Calculated properties

## In2AlPdRhPtZr3 (space group Pm)
MACE-MPA-0 (machine-learned potential) results
isotropic shear modulus μ (Hill approximation): 43.00 GPa
isotropic Young's modulus in the Voigt–Reuss–Hill (VRH) scheme: 114.8 GPa
maximum zone-centre vibrational frequency of the computational cell: 300.6 cm-1
isotropic Poisson ratio (VRH): 0.335
longitudinal sound velocity vl (polycrystalline): 4.367 km/s
S-wave velocity of the polycrystalline material: 2.175 km/s

## TiW8 (space group I4/mmm)
PET-OMAD-S (machine-learned potential) results
isotropic shear modulus μ (Hill approximation): 107.2 GPa
isotropic Young's modulus in the Voigt–Reuss–Hill (VRH) scheme: 283.8 GPa
C11: 399.1 GPa
C12: 199.7 GPa
C13: 199.6 GPa
C33: 408.7 GPa

## Al4PdAg3Mg2 (space group P1)
MACE-MPA-0 (machine-learned potential) results
remark: doubtful
isotropic shear modulus μ (Hill approximation): 25.77 GPa
isotropic Young's modulus in the Voigt–Reuss–Hill (VRH) scheme: 69.04 GPa
maximum zone-centre vibrational frequency of the computational cell: 320.9 cm-1
mixing energy relative to MgAg2Al2 and MgPd2Al2 in the C2/m structure: -2.597 meV/atom
isotropic Poisson ratio (VRH): 0.340
longitudinal sound velocity vl (polycrystalline): 4.363 km/s

## Ca3Ag3As2Sb (space group P-62m)
PET-OMat-S (machine-learned potential) results
isotropic shear modulus μ (Hill approximation): 31.58 GPa
isotropic Young's modulus in the Voigt–Reuss–Hill (VRH) scheme: 79.61 GPa
C11: 94.09 GPa
C12: 27.84 GPa
C13: 40.61 GPa
C33: 93.47 GPa

## LaZrNbN3 (space group P21/m)
PET-OMAD-S (machine-learned potential) results
isotropic shear modulus μ (Hill approximation): 111.4 GPa
isotropic Young's modulus in the Voigt–Reuss–Hill (VRH) scheme: 280.7 GPa
isotropic Poisson ratio (VRH): 0.260
longitudinal sound velocity vl (polycrystalline): 6.677 km/s
S-wave velocity of the polycrystalline material: 3.805 km/s
θD from the mean sound velocity: 533.7 K

## MgZr6Sn (space group P-6m2)
PET-OMat-S (machine-learned potential) results
isotropic shear modulus μ (Hill approximation): 37.79 GPa
isotropic Young's modulus in the Voigt–Reuss–Hill (VRH) scheme: 99.86 GPa
C11: 143.4 GPa
C12: 77.62 GPa
C13: 61.57 GPa
C33: 151.0 GPa

## Cu2Ag (space group P3112)
MACE-MPA-0 (machine-learned potential) results
isotropic shear modulus μ (Hill approximation): 32.85 GPa
isotropic Young's modulus in the Voigt–Reuss–Hill (VRH) scheme: 89.81 GPa
C11: 167.0 GPa
C12: 92.16 GPa
C13: 75.64 GPa
C33: 190.7 GPa

## Zn3YCa2 (space group P4/mmm)
PET-OMAD-S (machine-learned potential) results
isotropic shear modulus μ (Hill approximation): 27.49 GPa
isotropic Young's modulus in the Voigt–Reuss–Hill (VRH) scheme: 68.22 GPa
C11: 68.06 GPa
C12: 31.99 GPa
C13: 30.99 GPa
C33: 70.46 GPa

## Cu6Pt5PdNi2Co2 (space group P1)
PET-OMat-S (machine-learned potential) results
isotropic shear modulus μ (Hill approximation): 61.68 GPa
isotropic Young's modulus in the Voigt–Reuss–Hill (VRH) scheme: 166.0 GPa
maximum zone-centre vibrational frequency of the computational cell: 262.7 cm-1
mixing energy relative to Co2Ni3Pt5Cu6 and Co2Pd3Pt5Cu6 in the P1 structure: 12.08 meV/atom
isotropic Poisson ratio (VRH): 0.345
longitudinal sound velocity vl (polycrystalline): 4.408 km/s

## La3PSe2 (space group C2/m)
PET-OMat-S (machine-learned potential) results
isotropic shear modulus μ (Hill approximation): 34.18 GPa
isotropic Young's modulus in the Voigt–Reuss–Hill (VRH) scheme: 87.43 GPa
isotropic Poisson ratio (VRH): 0.279
longitudinal sound velocity vl (polycrystalline): 4.331 km/s
S-wave velocity of the polycrystalline material: 2.397 km/s
θD from the mean sound velocity: 261.3 K

## SiGe3S8 (space group I-42m)
r2SCAN+D3(BJ) results
isotropic shear modulus μ (Hill approximation): 20.72 GPa
isotropic Young's modulus in the Voigt–Reuss–Hill (VRH) scheme: 51.86 GPa
mixing energy relative to GeS2 and SiS2 in the P42/nmc structure: -0.461 meV/atom

## Ga6P5As (space group P31m)
PET-MAD-S 1.6+D3(BJ) (machine-learned potential) results
isotropic shear modulus μ (Hill approximation): 49.07 GPa
isotropic Young's modulus in the Voigt–Reuss–Hill (VRH) scheme: 122.1 GPa
C11: 151.0 GPa
C12: 51.69 GPa
C13: 33.30 GPa
C33: 177.8 GPa